crystal & symmetry & system & method & result & experiment \\
\hline
InLiTe$_{2}$ & P$\bar{4}$m2, No. 115 & - & r2SCAN+rVV10 & magnetic moment 0.00 μ_B/atom & - \\
HfN$_{2}$Sr & P4/nmm, No. 129 & - & r2SCAN & electron band mass 0.36 mₑ & - \\
Ge$_{2}$O$_{6}$Sn & P$\bar{3}$1m, No. 162 & - & DD-r2SCANH with spin-orbit coupling & DD-r2SCANH minimum direct gap minus fundamental gap 0.03 eV & - \\
LiSn & Pmma & - & r2SCAN & enthalpy of formation -0.31 eV atom⁻¹ & LiSn (ζ): formation enthalpy = -70.2 kJ/mol \\
cubic perovskite CaCsF$_{3}$ & Pm$\bar{3}$m, No. 221 & temperature: 300 & r2SCAN & lattice contribution to the thermal conductivity at 300 K, maximized over direction (Boltzmann equation, r2SCAN functional) 2.91 W/m-K; smallest principal value of the lattice thermal conductivity tensor at 300 K from the Boltzmann transport equation with r²SCAN 2.91 W/m-K; highest-to-lowest directional ratio of lattice thermal conductivity κ$_{l}$ at 300 K obtained by solving the BTE with r2SCAN force constants 1.00; directionally averaged lattice thermal conductivity κ$_{l}$ at 300 K for a monoisotopic composition (Peierls–Boltzmann equation, r2SCAN) 2.92 W/m-K; average phonon broadening relative to mode frequency at 300 K from the BTE with the r2SCAN functional 4.7 %; off-diagonal fraction κ$_{OD}$/κ$_{L}$ at 300 K (BTE, r2SCAN) 10 % & - \\
MoO$_{6}$RbV & Cc, No. 9 & - & r2SCAN, of the electrons alone, at long wavelengths & index of refraction (n) 2.146; birefringence 0.246 & - \\
AgP$_{2}$SbSe$_{6}$ & P2$_{1}$, No. 4 & - & a fit to the RPA's screening (on r2SCAN's bands) & inverse screening length μ 1.22 Å⁻¹ & - \\
Cu$_{2}$IrPt$_{4}$Rh$_{2}$ & Immm, No. 71 & - & PBEsol & volume per atom 13.9 Å3/atom & - \\
Bi$_{2}$CdHfO$_{6}$ & R3, No. 146 & - & r2SCAN with spin-orbit coupling & valley splitting at the valence band maximum (r2SCAN) 15 meV & - \\
AlBeCoTi & F$\bar{4}$3m, No. 216 & - & r2SCAN & ρ 5.01 g cm⁻³; energy relative to the most stable decomposition products 19 meV atom⁻¹; E$_{coh}$ per atom 4.64 eV atom⁻¹ & - \\
TaNbO5 & P-1 & - & r2SCAN+D4 & calculated smallest valence-to-conduction band separation at the same k-point 3.46 eV & - \\
tetragonal PSn & - & - & r2SCAN & enthalpy of formation -0.01 eV atom⁻¹ & - \\